Relaxed structures from a DFT study of a Ga dangling bond (backed by three N) near the interface of SiO2 on the polar faces of Al0.25Ga0.75N

They can include metastable forms and reference structures, such as a clean host or a free molecule. Learned potentials proposed many of the starting structures, and made any amorphous part.

A reaction's end (Al20Ga59H7N75O74Si33, net moment 1 μB), relaxed in r2SCAN:
268
Lattice="11.4786 0 0 -0.4415 11.4701 0 0.8757 -0.6175 24.9292" pbc="T T T"
N 2.26 8.838 0.423
N 8.46 7.177 0.477
N 4.582 11.055 0.564
N 9.364 4.154 0.662
N 6.207 4.891 0.727
N 3.258 5.715 0.694
N 0.122 6.443 0.675
N 5.389 7.925 0.66
N 1.831 0.407 0.845
N 7.184 1.898 0.846
N 0.994 3.391 0.824
N 10.715 9.559 0.817
N 7.743 10.314 0.812
N 10.333 1.133 0.908
N 4.092 2.697 0.942
Ga 7.994 5.405 1.236
Ga 1.882 7.027 1.24
Ga 10.256 7.709 1.212
Ga 4.056 9.291 1.192
Ga 6.752 0.079 1.324
Ga 3.7 0.845 1.282
Ga 11.115 4.697 1.314
Ga 7.18 8.509 1.288
Al 1.009 10.061 1.262
Al 0.552 1.654 1.438
Ga 8.97 2.389 1.381
Ga 2.743 3.975 1.407
Al 4.981 6.17 1.354
Al 9.445 10.851 1.405
Ga 5.871 3.166 1.48
N 7.989 5.447 3.223
N 1.928 7.01 3.227
N 10.231 7.718 3.189
N 7.113 8.481 3.235
N 4.062 9.223 3.191
N 1.054 9.981 3.176
N 6.726 0.086 3.274
N 3.679 0.851 3.258
N 0.583 1.645 3.299
N 8.926 2.405 3.323
N 2.762 3.998 3.338
N 11.126 4.689 3.26
N 4.961 6.217 3.253
N 9.399 10.792 3.279
N 5.862 3.204 3.39
Ga 0.122 6.48 3.85
Al 5.375 7.986 3.842
Ga 10.735 9.499 3.838
Ga 1.904 0.325 3.854
Ga 10.277 1.124 3.896
Ga 7.162 1.872 3.941
Ga 4.073 2.651 3.922
Ga 0.988 3.437 3.925
Ga 9.348 4.207 3.898
Al 6.27 4.974 3.898
Al 3.217 5.748 3.885
Ga 8.47 7.22 3.868
Al 2.337 8.758 3.852
Ga 7.614 10.273 3.883
Ga 4.524 11.017 3.892
N 1.884 0.335 5.799
N 10.265 1.115 5.828
N 9.393 4.212 5.846
N 6.267 4.969 5.793
N 3.182 5.757 5.785
N 0.14 6.45 5.826
N 8.47 7.24 5.824
N 5.357 8.024 5.754
N 2.354 8.737 5.77
N 10.719 9.506 5.788
N 7.567 10.309 5.837
N 7.138 1.838 5.876
N 4.059 2.647 5.862
N 0.948 3.446 5.856
N 4.542 11.004 5.86
Al 6.708 0.086 6.449
Ga 0.562 1.622 6.437
Ga 8.927 2.395 6.428
Ga 2.735 3.965 6.442
Al 11.134 4.696 6.426
Al 1.885 6.991 6.398
Ga 10.253 7.732 6.429
Al 4.079 9.25 6.436
Ga 1.011 10.018 6.426
Ga 9.373 10.785 6.404
Ga 3.644 0.839 6.458
Ga 5.84 3.181 6.467
Ga 8.021 5.452 6.478
Ga 4.954 6.245 6.488
Ga 7.117 8.508 6.454
N 6.702 0.105 8.34
N 8.918 2.387 8.349
N 11.131 4.667 8.313
N 1.89 6.979 8.289
N 4.109 9.221 8.347
N 9.368 10.78 8.337
N 3.606 0.881 8.417
N 0.584 1.579 8.377
N 5.803 3.215 8.424
N 2.764 3.93 8.38
N 7.966 5.422 8.435
N 10.218 7.744 8.394
N 7.073 8.481 8.42
N 1.003 10.073 8.381
N 5.003 6.241 8.479
Ga 10.25 1.106 8.944
Al 4.057 2.675 8.933
Ga 0.123 6.454 8.894
Al 1.873 0.344 9.001
Ga 7.149 1.899 9.002
Ga 0.988 3.39 8.997
Ga 9.36 4.163 8.985
Ga 8.418 7.215 9.017
Ga 2.315 8.759 8.995
Ga 10.708 9.553 8.988
Ga 7.593 10.285 8.965
Ga 4.507 11.025 8.989
Al 6.248 4.937 9.113
Ga 3.204 5.712 9.053
Al 5.362 8.005 9.124
N 4.032 2.699 10.788
N 0.136 6.482 10.836
N 1.868 0.377 10.911
N 10.245 1.116 10.854
N 7.209 1.903 10.947
N 0.945 3.337 10.944
N 9.374 4.103 10.907
N 2.31 8.723 10.912
N 7.609 10.294 10.877
N 3.148 5.739 11.012
N 8.441 7.194 11.006
N 10.667 9.537 10.987
N 4.478 11.018 10.971
N 6.251 4.912 11.075
N 5.33 8.067 11.101
Ga 3.656 0.928 11.319
Ga 10.239 7.72 11.251
Ga 6.711 0.116 11.511
Al 0.507 1.563 11.499
Al 8.962 2.359 11.531
Ga 11.136 4.666 11.452
Al 1.844 7.008 11.461
Ga 9.342 10.834 11.499
Ga 5.773 3.061 11.591
Ga 2.711 3.903 11.639
Ga 8.074 5.361 11.651
Ga 7.163 8.554 11.661
Al 3.939 9.318 11.682
Ga 4.924 6.222 11.768
Ga 1.016 10.038 11.755
O 5.218 2.084 13.094
O 11.711 1.163 13.161
O 9.241 2.188 13.239
H 2.72 3.775 13.164
O 11.247 5.193 13.223
O 1.477 6.947 13.23
O 6.897 -0.194 13.266
O 3.229 9.553 13.29
O 8.58 5.209 13.386
H 0.787 6.188 13.416
O 7.684 8.901 13.399
O 5.016 6.174 13.615
O 9.121 11.1 13.617
Si 10.289 1.168 13.913
H 2.097 7.11 13.988
Si 7.58 10.399 13.985
Si 9.954 5.226 14.202
Si 5.309 2.256 14.699
O 6.431 3.432 14.943
Si 3.257 9.214 14.873
Si 4.281 6.29 15.04
O 3.289 7.591 15.006
O 10.034 6.605 15.096
O 3.808 2.597 15.229
O 10.207 4.035 15.249
O 3.159 5.12 15.217
O 4.644 9.823 15.361
O 5.739 0.954 15.543
O 10.618 1.492 15.466
O 7.167 10.522 15.547
O 1.224 3.232 15.672
Si 2.782 3.674 15.846
O 1.979 9.598 15.827
Si 11.133 2.956 16.001
O 7.863 5.535 16.008
Si 5.638 10.917 15.989
Si 7.224 4.021 16.222
Si 9.009 6.695 16.342
O 5.245 6.451 16.36
O 8.705 8.287 16.609
O 10.968 9.722 16.71
O 8.261 2.942 16.837
Si 1.045 9.451 17.164
O 3.048 3.797 17.416
O 6.09 4.204 17.37
Si 9.53 9.429 17.445
O 10.76 3.063 17.583
O 5.375 10.734 17.551
Si 5.736 5.733 17.762
O 9.612 6.206 17.767
O 8.617 10.737 17.8
O 1.13 7.988 17.919
Si 9.231 2.953 18.152
O 1.543 10.588 18.231
O 7.062 6.294 18.562
Si 3.219 4.655 18.756
O 4.481 5.681 18.764
O 1.928 5.605 18.943
O 9.98 8.924 18.924
O 9.11 1.6 19.005
Si 8.586 5.798 18.964
Si 5.586 -0.35 19.09
O 8.756 4.188 19.107
Si 8.602 0.08 19.16
O 4.601 0.944 19.188
Si 1.476 7.121 19.275
O 7.052 0.115 19.546
Si 1.802 -0.311 19.749
O 3.484 3.499 19.839
O 4.601 9.771 19.845
O 2.171 1.253 19.918
O 2.695 7.902 19.993
Si 3.652 1.916 20.098
O 11.324 10.894 20.199
O 9.041 6.53 20.321
O 11.704 6.877 20.304
Si 10.11 9.845 20.264
O 8.82 10.782 20.428
Si 3.376 9.172 20.731
O 2.293 10.371 20.806
Si 10.327 7.13 21.107
O 10.255 8.72 21.393
O 4.332 1.943 21.555
O 5.739 -0.251 22.097
O 3.667 8.689 22.263
Si 5.228 1.169 22.624
O 10.169 6.455 22.609
O 6.162 8.628 23.128
O 5.332 4.173 23.217
O 1.553 7.306 23.2
O 11.48 4.24 23.268
O 2.733 4.705 23.31
O 6.438 1.928 23.395
O 10.155 1.909 23.359
O 8.764 4.11 23.35
O 7.401 6.254 23.371
O 8.17 -0.566 23.543
O 1.517 0.882 23.469
O 4.675 6.599 23.507
O 8.742 8.328 23.517
Si 2.677 8.388 23.532
Ga 5.987 10.358 23.515
O 1.964 9.864 23.639
O 10.309 10.358 23.605
O 4.098 0.658 23.749
Ga 7.004 3.72 23.715
Ga 1.165 5.569 23.651
Si 8.959 6.744 23.662
Si 10.185 3.455 23.773
Si 4.184 5.071 23.82
Si 6.142 7.227 23.81
Ga 11.251 0.599 23.858
Si 2.679 -0.057 24.015
Si 8.835 9.854 23.969
H 8.015 1.256 24.749
H 1.899 2.762 24.728
H 11.538 9.033 24.725
H 5.062 2.133 24.86

A reaction's end (Al20Ga59H7N75O74Si33, net moment 1 μB), relaxed in r2SCAN:
268
Lattice="11.4786 0 0 -0.4415 11.4701 0 0.8757 -0.6175 24.9292" pbc="T T T"
N 2.261 8.839 0.429
N 8.461 7.18 0.475
N 4.585 11.056 0.57
N 9.364 4.155 0.665
N 6.207 4.892 0.731
N 3.261 5.715 0.697
N 0.123 6.443 0.68
N 5.39 7.927 0.664
N 0.996 3.391 0.829
N 10.716 9.561 0.822
N 7.743 10.316 0.815
N 1.834 0.409 0.853
N 10.334 1.133 0.913
N 7.183 1.9 0.854
N 4.095 2.698 0.947
Ga 7.994 5.407 1.238
Ga 1.884 7.028 1.244
Ga 10.256 7.71 1.213
Ga 4.059 9.292 1.199
Ga 6.754 0.079 1.333
Ga 3.702 0.846 1.29
Ga 11.116 4.696 1.318
Ga 7.181 8.511 1.292
Al 1.011 10.062 1.267
Al 0.553 1.654 1.444
Ga 8.971 2.39 1.386
Ga 2.746 3.975 1.409
Al 4.983 6.172 1.359
Al 9.444 10.852 1.411
Ga 5.872 3.169 1.49
N 7.987 5.447 3.224
N 1.932 7.011 3.228
N 10.231 7.719 3.189
N 7.113 8.482 3.239
N 4.066 9.223 3.198
N 1.057 9.982 3.179
N 6.729 0.086 3.284
N 3.683 0.855 3.267
N 0.583 1.644 3.305
N 8.927 2.403 3.328
N 2.765 3.998 3.34
N 11.125 4.687 3.264
N 4.964 6.218 3.259
N 9.398 10.793 3.284
N 5.864 3.208 3.401
Ga 0.123 6.481 3.847
Ga 10.737 9.501 3.838
Ga 1.907 0.326 3.859
Ga 10.277 1.123 3.904
Ga 7.162 1.873 3.949
Ga 4.075 2.655 3.934
Ga 0.992 3.436 3.926
Ga 9.343 4.208 3.9
Al 6.271 4.978 3.912
Al 3.22 5.748 3.889
Ga 8.469 7.22 3.868
Al 5.377 7.985 3.855
Al 2.34 8.759 3.855
Ga 7.615 10.271 3.895
Ga 4.526 11.017 3.901
N 1.89 0.337 5.805
N 10.265 1.112 5.838
N 9.383 4.212 5.845
N 6.267 4.976 5.811
N 3.187 5.757 5.787
N 0.142 6.448 5.818
N 8.469 7.239 5.818
N 5.361 8.02 5.77
N 2.36 8.739 5.771
N 10.723 9.51 5.784
N 7.136 1.838 5.885
N 4.061 2.654 5.877
N 0.956 3.443 5.856
N 7.569 10.303 5.852
N 4.544 11.004 5.869
Ga 0.566 1.621 6.437
Ga 8.925 2.396 6.431
Al 11.13 4.689 6.408
Al 1.89 6.991 6.394
Ga 10.251 7.734 6.415
Al 4.083 9.248 6.446
Ga 1.015 10.017 6.425
Ga 9.378 10.779 6.415
Al 6.71 0.085 6.457
Ga 3.65 0.844 6.466
Ga 5.844 3.187 6.481
Ga 2.737 3.975 6.457
Ga 8.023 5.463 6.497
Ga 4.945 6.243 6.516
Ga 7.124 8.496 6.474
N 6.704 0.104 8.349
N 11.121 4.643 8.28
N 1.893 6.98 8.276
N 3.616 0.891 8.428
N 0.587 1.576 8.383
N 8.916 2.38 8.355
N 5.811 3.224 8.439
N 2.764 3.95 8.402
N 10.223 7.747 8.357
N 7.089 8.461 8.445
N 4.117 9.22 8.358
N 1.01 10.076 8.377
N 9.374 10.769 8.356
N 7.97 5.441 8.457
N 4.982 6.238 8.518
Ga 0.109 6.443 8.844
Ga 10.251 1.103 8.926
Al 4.061 2.693 8.945
Al 1.884 0.342 8.995
Ga 7.147 1.899 9.01
Ga 0.985 3.399 8.982
Ga 9.358 4.165 8.98
Ga 2.312 8.752 8.989
Ga 10.725 9.519 8.993
Ga 7.586 10.272 8.959
Ga 4.51 11.024 8.996
Al 6.252 4.95 9.136
Ga 3.169 5.737 9.119
Ga 8.475 7.225 9.082
Al 5.37 8.001 9.143
N 11.596 6.412 10.718
N 4.039 2.727 10.801
N 1.883 0.4 10.912
N 10.254 1.104 10.866
N 0.94 3.325 10.932
N 9.363 4.088 10.896
N 2.292 8.726 10.898
N 7.601 10.283 10.881
N 7.213 1.898 10.961
N 10.704 9.523 10.977
N 4.481 11.018 10.983
N 6.253 4.931 11.099
N 3.072 5.784 11.129
N 8.532 7.211 11.076
N 5.338 8.068 11.116
Ga 3.678 0.948 11.315
Al 0.514 1.572 11.4
Ga 11.132 4.668 11.427
Ga 9.354 10.788 11.379
Ga 6.714 0.111 11.526
Al 8.963 2.362 11.517
Al 1.682 7.056 11.526
Ga 10.392 7.692 11.485
Ga 5.782 3.078 11.602
Ga 2.686 3.908 11.674
Ga 8.097 5.376 11.67
Ga 7.191 8.528 11.677
Al 3.925 9.304 11.67
Ga 4.901 6.235 11.805
Ga 1.036 10.013 11.762
O 0.556 7.787 12.841
O 5.228 2.076 13.097
O 11.719 1.085 13.187
O 9.333 2.2 13.224
H 2.677 3.644 13.183
O 11.306 5.135 13.178
O 6.954 -0.146 13.284
O 3.164 9.54 13.255
O 8.63 5.176 13.395
O 7.679 8.903 13.419
H 0.84 0.352 13.468
O 5.034 6.178 13.639
H 0.427 7.452 13.737
O 9.122 11.089 13.767
Si 10.196 1.13 14.006
Si 7.563 10.383 14.029
Si 10.042 5.206 14.159
Si 5.333 2.262 14.701
Si 3.21 9.196 14.84
O 6.457 3.442 14.916
Si 4.255 6.31 15.042
O 3.296 7.606 15.021
O 10.091 6.594 15.066
O 3.831 2.59 15.235
O 3.163 5.111 15.207
O 10.259 4.039 15.255
O 4.565 9.909 15.288
O 10.674 1.494 15.49
O 5.783 0.984 15.571
O 7.104 10.475 15.577
O 1.264 3.192 15.691
O 1.935 9.606 15.796
Si 2.816 3.677 15.852
Si 11.174 2.98 16.029
O 7.883 5.55 15.977
Si 5.582 10.92 15.991
Si 7.247 4.04 16.194
Si 9.045 6.688 16.302
O 5.23 6.447 16.368
O 8.733 8.281 16.562
O 10.967 9.737 16.704
O 8.294 2.959 16.801
Si 1.043 9.455 17.159
O 6.119 4.209 17.349
O 3.082 3.798 17.421
Si 9.528 9.424 17.424
O 5.277 10.703 17.541
O 10.778 3.067 17.601
O 9.627 6.205 17.74
Si 5.742 5.732 17.754
O 8.617 10.737 17.766
O 1.127 7.996 17.92
Si 9.233 2.961 18.139
O 1.549 10.594 18.221
O 7.073 6.304 18.54
Si 3.232 4.655 18.764
O 4.51 5.66 18.784
O 1.94 5.611 18.928
Si 8.594 5.806 18.938
O 9.96 8.915 18.905
O 9.097 1.599 18.974
Si 5.556 -0.355 19.082
Si 8.592 0.077 19.125
O 8.755 4.194 19.088
O 4.587 0.949 19.198
Si 1.479 7.122 19.27
O 7.038 0.108 19.485
Si 1.792 -0.317 19.742
O 2.158 1.246 19.928
O 3.459 3.498 19.853
O 4.591 9.777 19.863
O 2.7 7.895 19.993
Si 3.636 1.916 20.11
Si 10.092 9.841 20.242
O 11.306 10.889 20.168
O 9.05 6.529 20.3
O 11.708 6.879 20.3
O 8.8 10.779 20.397
Si 3.365 9.169 20.738
O 2.268 10.356 20.805
Si 10.326 7.13 21.097
O 10.242 8.723 21.375
O 4.32 1.942 21.566
O 5.749 -0.243 22.097
O 3.66 8.691 22.269
Si 5.227 1.17 22.628
O 10.162 6.458 22.599
O 6.159 8.633 23.134
O 5.334 4.179 23.216
O 1.55 7.308 23.207
O 11.477 4.246 23.27
O 2.735 4.706 23.314
O 6.434 1.932 23.401
O 10.159 1.911 23.361
O 8.762 4.11 23.354
O 7.4 6.258 23.373
O 8.172 -0.562 23.546
O 1.521 0.884 23.475
O 4.673 6.602 23.512
O 8.743 8.333 23.516
Si 2.675 8.388 23.541
Ga 5.989 10.364 23.52
O 1.961 9.865 23.648
O 10.31 10.361 23.605
Ga 7.003 3.723 23.72
Ga 1.167 5.569 23.657
Si 8.958 6.749 23.66
O 4.102 0.65 23.754
Si 10.184 3.456 23.777
Si 4.185 5.073 23.823
Si 6.141 7.231 23.814
Ga 11.254 0.601 23.863
Si 2.68 -0.057 24.023
Si 8.837 9.858 23.972
H 1.9 2.76 24.733
H 11.539 9.037 24.73
H 8.013 1.257 24.758
H 5.07 2.132 24.865

A reaction's end (Al20Ga59H7N75O74Si33, net moment 1 μB), relaxed in HSE06:
268
Lattice="11.4786 0 0 -0.4415 11.4701 0 0.8757 -0.6175 24.9292" pbc="T T T"
N 2.278 8.835 0.443
N 8.473 7.178 0.487
N 4.598 11.056 0.586
N 9.378 4.155 0.677
N 6.218 4.889 0.74
N 3.273 5.712 0.709
N 0.138 6.442 0.696
N 5.402 7.927 0.68
N 1.009 3.388 0.844
N 10.732 9.559 0.836
N 7.757 10.314 0.839
N 1.853 0.408 0.868
N 10.346 1.134 0.929
N 7.198 1.9 0.866
N 4.107 2.691 0.955
Ga 8.005 5.405 1.244
Ga 10.271 7.709 1.225
Ga 4.071 9.292 1.209
Ga 6.767 0.08 1.344
Ga 3.718 0.843 1.309
Ga 11.13 4.694 1.327
Ga 1.898 7.027 1.256
Ga 7.195 8.507 1.302
Al 1.027 10.059 1.276
Ga 8.984 2.392 1.398
Ga 2.761 3.971 1.417
Al 4.995 6.169 1.367
Al 9.462 10.851 1.424
Al 0.567 1.651 1.456
Ga 5.883 3.167 1.495
N 8.004 5.446 3.229
N 1.943 7.01 3.239
N 10.244 7.717 3.199
N 7.128 8.48 3.245
N 4.077 9.223 3.206
N 1.071 9.979 3.191
N 6.741 0.086 3.291
N 3.695 0.851 3.28
N 0.598 1.642 3.316
N 8.941 2.404 3.338
N 2.777 3.996 3.348
N 11.139 4.687 3.27
N 4.976 6.215 3.263
N 9.414 10.79 3.296
N 5.877 3.204 3.404
Ga 10.75 9.496 3.847
Ga 1.919 0.322 3.867
Ga 10.291 1.122 3.908
Ga 4.089 2.654 3.934
Ga 1 3.438 3.932
Ga 9.361 4.208 3.909
Al 6.287 4.974 3.909
Al 3.232 5.747 3.894
Ga 0.134 6.478 3.857
Ga 8.482 7.218 3.877
Al 5.391 7.984 3.852
Al 2.353 8.755 3.865
Ga 7.627 10.27 3.896
Ga 4.542 11.015 3.905
Ga 7.177 1.871 3.954
N 1.9 0.332 5.815
N 10.278 1.111 5.84
N 6.284 4.969 5.802
N 3.198 5.752 5.791
N 0.151 6.447 5.824
N 8.483 7.24 5.826
N 5.376 8.021 5.76
N 2.368 8.736 5.785
N 10.736 9.505 5.795
N 7.583 10.305 5.849
N 7.152 1.837 5.887
N 4.075 2.647 5.873
N 0.961 3.445 5.861
N 9.405 4.212 5.853
N 4.559 11.002 5.87
Ga 0.574 1.624 6.438
Ga 8.942 2.396 6.434
Ga 2.746 3.963 6.446
Al 11.147 4.697 6.434
Al 1.893 6.98 6.396
Ga 10.265 7.729 6.434
Al 4.101 9.245 6.434
Ga 1.02 10.016 6.434
Ga 9.388 10.779 6.414
Al 6.727 0.083 6.46
Ga 3.664 0.84 6.457
Ga 5.857 3.184 6.473
Ga 8.038 5.458 6.492
Ga 4.97 6.244 6.491
Ga 7.135 8.503 6.47
N 11.142 4.666 8.315
N 1.894 6.962 8.282
N 4.132 9.219 8.346
N 9.383 10.768 8.348
N 6.715 0.104 8.353
N 3.629 0.881 8.417
N 0.597 1.582 8.379
N 8.933 2.382 8.352
N 5.821 3.22 8.427
N 2.774 3.925 8.381
N 7.985 5.429 8.441
N 10.229 7.744 8.377
N 7.092 8.477 8.43
N 1.017 10.069 8.408
N 5.015 6.241 8.479
Ga 10.261 1.098 8.939
Al 4.074 2.68 8.926
Ga 0.107 6.463 8.93
Ga 2.345 8.726 8.928
Al 1.896 0.364 8.965
Ga 7.165 1.903 9.002
Ga 0.994 3.395 9.001
Ga 9.373 4.164 8.986
Ga 3.217 5.706 9.045
Ga 10.697 9.515 9.005
Ga 7.606 10.277 8.971
Ga 4.523 11.022 8.989
Al 6.269 4.945 9.117
Ga 8.46 7.222 9.068
Al 5.385 7.999 9.13
N 10.254 1.114 10.844
N 4.043 2.7 10.778
N 0.137 6.468 10.83
N 1.907 0.373 10.913
N 7.22 1.904 10.948
N 9.385 4.103 10.903
N 2.315 8.695 10.87
N 7.634 10.289 10.887
N 0.954 3.313 10.951
N 3.165 5.735 10.999
N 8.448 7.211 11.008
N 10.717 9.555 11.013
N 4.489 11.01 10.978
N 6.263 4.914 11.078
N 5.313 8.074 11.111
Ga 3.709 0.944 11.342
Ga 1.047 10.029 11.323
Ga 11.149 4.676 11.446
Al 1.825 6.963 11.431
Ga 6.74 0.111 11.502
Al 0.501 1.55 11.498
Al 8.981 2.366 11.522
Ga 9.364 10.834 11.503
Ga 5.788 3.069 11.58
Ga 2.717 3.903 11.624
Ga 8.098 5.389 11.639
Ga 10.259 7.697 11.705
Ga 7.174 8.537 11.658
Al 3.926 9.319 11.68
Ga 4.932 6.218 11.766
O 11.722 0.998 13.128
O 5.175 2.087 13.076
O 9.311 2.166 13.216
H 2.743 3.78 13.155
O 11.288 5.137 13.239
O 1.49 6.918 13.204
O 3.011 9.595 13.22
O 6.909 -0.119 13.266
O 8.608 5.188 13.372
H 0.798 6.168 13.398
O 7.569 8.918 13.417
O 5 6.159 13.617
O 9.096 11.071 13.638
Si 10.309 1.113 13.9
H 2.11 7.086 13.952
Si 7.532 10.413 13.992
Si 9.977 5.213 14.189
Si 5.278 2.281 14.68
Si 3.174 9.25 14.807
O 6.415 3.442 14.902
O 3.298 7.636 14.935
Si 4.262 6.315 15.031
O 10.048 6.571 15.11
O 3.785 2.648 15.204
O 10.186 4.015 15.24
O 3.123 5.167 15.233
O 4.562 9.927 15.18
O 10.659 1.474 15.437
O 7.082 10.531 15.547
O 5.697 0.997 15.554
O 1.206 3.25 15.664
Si 2.756 3.709 15.839
O 1.944 9.592 15.824
Si 5.549 10.937 15.941
Si 11.121 2.948 15.986
O 7.829 5.548 15.982
Si 7.198 4.035 16.184
Si 8.994 6.676 16.323
O 5.204 6.48 16.366
O 8.694 8.269 16.581
O 10.958 9.688 16.691
O 8.23 2.959 16.806
Si 1.025 9.433 17.168
O 6.053 4.214 17.318
O 3.014 3.804 17.409
Si 9.519 9.406 17.414
O 5.189 10.672 17.477
O 10.727 3.035 17.564
Si 5.702 5.731 17.747
O 8.624 10.728 17.739
O 9.571 6.189 17.756
O 1.129 7.976 17.925
Si 9.193 2.946 18.12
O 1.502 10.576 18.231
O 7.028 6.273 18.555
Si 3.192 4.638 18.76
O 4.458 5.656 18.758
O 9.953 8.918 18.899
Si 5.516 -0.389 19.026
O 9.043 1.587 18.954
O 1.902 5.586 18.967
Si 8.55 5.778 18.951
Si 8.568 0.059 19.085
O 8.725 4.17 19.089
O 4.569 0.924 19.172
Si 1.456 7.106 19.284
O 7.008 0.046 19.404
Si 1.765 -0.336 19.753
O 3.453 3.467 19.825
O 4.557 9.759 19.837
O 2.154 1.219 19.941
O 2.683 7.866 20.004
Si 3.633 1.89 20.096
Si 10.061 9.841 20.236
O 11.284 10.878 20.196
O 9.016 6.505 20.306
O 11.673 6.896 20.302
O 8.772 10.782 20.368
Si 3.347 9.146 20.732
O 2.244 10.323 20.799
Si 10.286 7.129 21.093
O 10.176 8.719 21.368
O 4.337 1.925 21.541
O 5.769 -0.241 22.113
O 3.657 8.681 22.262
Si 5.233 1.171 22.624
O 10.14 6.465 22.597
O 5.352 4.206 23.218
O 1.568 7.307 23.233
O 6.156 8.634 23.16
O 11.477 4.266 23.286
O 2.752 4.706 23.331
O 6.425 1.946 23.401
O 10.186 1.92 23.375
O 8.772 4.108 23.375
O 7.403 6.261 23.391
O 1.531 0.874 23.506
O 4.676 6.614 23.538
O 8.736 8.333 23.55
Ga 6.003 10.367 23.534
O 8.186 -0.565 23.578
Si 2.695 8.383 23.553
O 10.318 10.355 23.639
Ga 7.011 3.726 23.725
Ga 1.187 5.568 23.673
Si 8.958 6.75 23.676
O 1.992 9.862 23.671
O 4.108 0.657 23.75
Si 10.197 3.462 23.791
Si 4.199 5.08 23.837
Si 6.148 7.233 23.834
Ga 11.263 0.597 23.879
Si 2.698 -0.059 24.041
Si 8.847 9.854 24.003
H 1.912 2.747 24.75
H 11.554 9.042 24.747
H 8.031 1.254 24.772
H 5.082 2.112 24.874
